First-principles data

When a single Bi adatom at a B step (with a triangular microfacet) of Ti(0001) is calculated with DFT (PBEsol), the dNN(Ti) at the step foot is 2.88 Å and the absolute value of the Hirshfeld magnetic moment at the step's foot is 0.00 Bohr magnetons.